We ran r²SCAN on an O atom (neighbours Ga at 1.87 Å (which has 4 O), Zn at 2.09 Å (3 O), In at 2.09 Å (6 O); 3.26 Å from the defect) at an O vacancy (charge 0; the missing O was bonded to 2 Ga and 1 Zn; nearest metals Ga at 2.3 Å, Zn at 2.7 Å, Ga at 3.1 Å, Ga at 3.2 Å and Zn at 3.5 Å) in amorphous InGaZnO4 (remark: such values missed their lab check; a learned potential made the glass; includes a lasting rearrangement of the glass) and found that its electric quadrupole coupling constant C_Q of the O-17 nucleus is 3.69 MHz and its quadrupolar asymmetry is 0.62.